Calculated properties

Q: What does DFT-r2SCAN give for LiMgMn2Ge2 (P4mm)?
A: The noncollinear stabilization energy relative to the most stable collinear configuration is 15.5 meV per magnetic atom, the energy lowering due to spin noncollinearity with the structure frozen is 20.8 meV per magnetic atom, the energy gain of noncoplanar order over the lowest coplanar or collinear state is 0.0 meV per magnetic atom, the energy gain of the lowest magnetic state found (collinear or noncollinear) over the trial's own order is 15.5 meV per magnetic atom, the ∠(Si, Sj) for the closest spins that are neither parallel nor antiparallel is 115 ° and the net moment per magnetic atom from an unconstrained noncollinear calculation is 1.83 Bohr magnetons.

Task: estimate the r²SCAN+U result for LuCuO3 (P-1).
Answer: mass per unit volume 8.03 g/cm^3 and ΔE vs. competing phases 59 meV/atom

Task: estimate the DFT-r2SCAN result for BaSnSb2S6 (Pmn21).
Answer: calculated band gap Eg 0.30 eV

Q: What does DFT-r2SCAN give for Ti2Zn3Sn (Pm)?
A: The total magnetic moment per atom is 0.00 μB/atom.

Q: What does DFT-r2SCAN give for Mg3Zn2O5 (Cmc21)?
A: The mean atomic volume is 11.8 A^3/atom.

Q: What does DFT-r2SCAN give for CaGa (Cmcm) (spin-restricted)?
A: The mean atomic volume is 25.7 A^3/atom.

Q: What does r²SCAN+rVV10 give for RePdP2 (P21/m)?
A: The total magnetic moment per atom is 0.00 μB/atom.

Task: estimate the DFT-r2SCAN result for Mg2Co6C (Fm-3m).
Answer: enthalpy of formation 0.16 eV atom⁻¹

Q: What does DFT-r2SCAN give for the (0001) surface plane of Ti3Ta4W3B8C4N2 (P-6m2)?
A: The surface formation energy is 3.08 J m-2.

Q: What does r²SCAN+U+rVV10 give for CdMn2UO6 (P1)?
A: The mass per unit volume is 6.90 g/cm^3.

Q: What does r²SCAN+U, by a search for non-collinear orders give for TiV2O4 (Ama2)?
A: The net magnetic moment (non-collinear calculation) is 0.00 μB per formula unit.

Q: What does r²SCAN+rVV10 give for BiPd2ZrS6 (P21/c) (spin-restricted)?
A: The mean atomic volume is 20.6 A^3/atom.

Q: What does DFT-r2SCAN give for Rh4Cu (R-3m)?
A: The shear modulus G is 130 GPa and the elastic modulus is 333 GPa.

Q: What does DFT-r2SCAN give for CuZn3O3 (Pm)?
A: The mean atomic volume is 11.9 A^3/atom.

Task: estimate the DFT-HSE06 result for Cd2AuSbS4 (P-3m1).
Answer: calculated direct band gap 1.70 eV

Q: What does DFT-r2SCAN give for MnFeHfN3 (Cmc21)?
A: The mass per unit volume is 7.67 g/cm^3, the ΔE vs. competing phases is 107 meV/atom and the cohesive energy Ec is 5.62 eV atom⁻¹.

Q: What does r²SCAN+U give for Li3MnAl3O7 (R3m)?
A: The mean atomic volume is 8.6 A^3/atom.

Task: estimate the DFT-r2SCAN result for the (111) surface plane of Fe3Co2Al8 (I-43m).
Answer: surface formation energy 1.73 J m-2

Task: estimate the DFT-r2SCAN result for RbLi(NO3)2 (I-42d).
Answer: calculated band gap Eg 3.88 eV

Q: What does r²SCAN+U give for ZnSc2CrO6 (P1)?
A: The largest atomic magnetic moment is 1.70 Bohr magnetons and the energy of the lowest non-ferromagnetic order relative to the ferromagnetic state is 5 meV per magnetic atom.

Task: estimate the r²SCAN+rVV10 result for WS2 (P-6m2).
Answer: O2 uptake by weight in the first reaction step 19.4 %

Q: What does r²SCAN+D4 give for ScOBr (P4/nmm)?
A: The enthalpy of formation is -3.04 eV atom⁻¹.

Q: What does DFT-r2SCAN give for MnInAl2 (P4/nmm) (remark: the magnetic order is undecided)?
A: The total magnetic moment per atom is 0.06 μB/atom.

Task: estimate the DFT-r2SCAN result for MoSi3 (P-1).
Answer: mass per unit volume 4.97 g/cm^3, ΔE vs. competing phases 134 meV/atom, cohesive energy Ec 5.13 eV atom⁻¹ and density of states at the Fermi energy 0.13 per eV per atom

Q: What does DFT-r2SCAN give for K2Si2B6O (R-3m)?
A: The incompressibility is 112 GPa.

Q: What does r²SCANh give for Ca2Nd2Cu3O8 (I4/mmm) (remark: 4f moments left out)?
A: The total magnetic moment per atom is 0.00 μB/atom.

Task: estimate the DFT-PBEsol result for B1 ThC.
Answer: total magnetic moment per atom 0.00 μB/atom

Q: What does r²SCAN+rVV10 give for YB3O6 (C2/c)?
A: The total magnetic moment per atom is 0.00 μB/atom.

Q: What does r²SCAN+rVV10 give for LaHfSbO6 (R-3m)?
A: The enthalpy of formation is -2.96 eV atom⁻¹.

Task: estimate the DFT-r2SCAN result for the (001) surface plane of Ni5Pt2 (C2/m).
Answer: surface formation energy 2.28 J m-2

Q: What does DFT-r2SCAN give for Mn2PtAl (Pnma)?
A: The mean atomic volume is 14.4 A^3/atom.

Q: What does DFT-r2SCAN give for ScMo2N3 (Cmcm)?
A: The total magnetic moment per atom is 0.00 μB/atom.